aqueous [RuO2(C2H3O2)(OH)(H2O)] complex, trigonal bipyramidal, triplet, ligand bound by 1 carboxyl O; ligand, in any protonation state: acetate | B3LYP-D4/C-PCM with no outer waters | bond length from Ru to the ligand's carboxyl O: 2.013 Å | bond length from Ru to oxo: 1.716 Å | bond length from Ru to hydroxide: 1.844 Å | bond length from Ru to water: 2.131 Å